Calculated properties

compound, space group, system, method, remark, surface energy [J/m²]
Ba4PdCuZn2, P-6m2, "(11-20) surface, 4.5 Å film", hybrid DFT (HSE06), doubtful: it includes the strain energy of another functional's geometry, 0.42
Sn2Ni3Sb2(010) slab, Cm, 10.1 Å film, DFT-PBEsol, -, 1.05
VTi2Ge2(101) slab, P4/mbm, 9.3 Å film, rev-vdW-DF2, doubtful: it includes the strain energy of another functional's geometry, 2.17
ZrHfCSi(110) slab, P4/mmm, 10.0 Å film, MS-B86bl, doubtful: it includes the strain energy of another functional's geometry, 0.85
PdAgZn2, Fm-3m, "(110) surface, 8.7 Å film", hybrid DFT (HSE06), doubtful: it includes the strain energy of another functional's geometry, 1.01
Nb2Sr2O7(110) slab, C2/m, 16.9 Å film, SevenNet-0 (machine-learned potential), -, 0.51
CuY3O6(110) slab, P-1, 8.6 Å film, r2SCAN+D3(BJ), doubtful: it includes the strain energy of another functional's geometry, 1.41
Ni2La2Ca(100) slab, Cmmm, 8.3 Å film, HISS, doubtful: it includes the strain energy of another functional's geometry, 0.73